{"formula": "rhombohedral BiCa2NbO6", "sg": "#146", "xc": "r²SCAN", "elastic shear modulus [GPa]": 47, "elastic modulus (E) [GPa]": 125}
{"formula": "orthorhombic AlSiZr", "sg": "#63", "xc": "r²SCAN", "elastic shear modulus [GPa]": 75, "elastic modulus (E) [GPa]": 185}
{"formula": "CrSb2O6(SO4)2", "sg": "R-3", "xc": "r²SCAN", "elastic shear modulus [GPa]": 38, "elastic modulus (E) [GPa]": 80}
{"formula": "monoclinic B3C21KNa3", "sg": "#8", "xc": "r²SCAN", "elastic shear modulus [GPa]": 83, "elastic modulus (E) [GPa]": 204}